DFT-r2SCAN predicts that Mn1 Te6 Ti3 [R-3] has a mean Bader charge (Mn) of 0.96 e, a mean Bader charge (Ti) of 1.46 e and a mean Bader charge (Te) of -0.89 e. DFT-r2SCAN gives ZrPtCuZn [F-43m] a mean Bader charge (Zr) of 1.73 e, a mean Bader charge (Pt) of -1.59 e, a mean Bader charge (Cu) of -0.36 e and a mean Bader charge (Zn) of 0.23 e. DFT-r2SCAN predicts that KAgF5 [C2/m] has a mean Bader charge (K) of 0.92 e, a mean Bader charge (Ag) of 1.80 e and a mean Bader charge (F) of -0.54 e. DFT-r2SCAN gives Tb2Si2O7 [P-1] a mean Bader charge (Tb) of 2.28 e, a mean Bader charge (Si) of 3.31 e and a mean Bader charge (O) of -1.60 e. DFT-r2SCAN gives Ag1 Al3 As2 Se2 [P-4m2] a mean Bader charge (Ag) of 0.35 e, a mean Bader charge (Al) of 2.13 e, a mean Bader charge (As) of -2.08 e and a mean Bader charge (Se) of -1.28 e. r²SCAN+U predicts that Ba2 Gd1 Np1 O6 [Fm-3m] has a mean Bader charge (Ba) of 1.60 e, a mean Bader charge (Gd) of 2.12 e, a mean Bader charge (Np) of 2.64 e and a mean Bader charge (O) of -1.33 e. r²SCAN+rVV10 gives RbTiSe2S [P-1] a mean Bader charge (Rb) of 0.82 e, a mean Bader charge (Ti) of 1.76 e, a mean Bader charge (Se) of -0.76 e and a mean Bader charge (S) of -1.06 e. DFT-r2SCAN gives Co2 Mn1 Sn3 [Cmmm] a mean Bader charge (Mn) of 0.39 e, a mean Bader charge (Co) of -0.35 e and a mean Bader charge (Sn) of 0.10 e. DFT-r2SCAN gives Pd2 Sb1 Y1 [Fm-3m] a mean Bader charge (Y) of 1.72 e, a mean Bader charge (Pd) of -0.72 e and a mean Bader charge (Sb) of -0.29 e. r²SCAN+rVV10 gives C16H30NiO6 [P-1] a mean Bader charge (Ni) of 1.39 e, a mean Bader charge (H) of 0.06 e, a mean Bader charge (C) of 0.25 e and a mean Bader charge (O) of -1.21 e. DFT-r2SCAN predicts that Au8 Ba3 [Immm] has a mean Bader charge (Ba) of 1.40 e and a mean Bader charge (Au) of -0.53 e. DFT-r2SCAN gives Be2 H7 Li2 Rb1 [Pnma] a mean Bader charge (Rb) of 0.84 e, a mean Bader charge (Li) of 0.88 e, a mean Bader charge (Be) of 1.63 e and a mean Bader charge (H) of -0.84 e. DFT-r2SCAN predicts that Ru2 V1 Y1 [P4/mmm] has a mean Bader charge (Y) of 1.45 e, a mean Bader charge (V) of 1.14 e and a mean Bader charge (Ru) of -1.29 e. DFT-r2SCAN predicts that CsCu5S3 [Pmma] has a mean Bader charge (Cs) of 0.82 e, a mean Bader charge (Cu) of 0.38 e and a mean Bader charge (S) of -0.91 e. r²SCAN+rVV10 gives Mg1 Np1 Rb1 Te3 [Cmcm] a mean Bader charge (Rb) of 0.81 e, a mean Bader charge (Mg) of 1.59 e, a mean Bader charge (Np) of 1.67 e and a mean Bader charge (Te) of -1.36 e. DFT-r2SCAN gives Li3 Na1 O6 Te1 Zn1 [C2] a mean Bader charge (Na) of 0.87 e, a mean Bader charge (Li) of 0.91 e, a mean Bader charge (Zn) of 1.34 e, a mean Bader charge (Te) of 3.37 e and a mean Bader charge (O) of -1.38 e.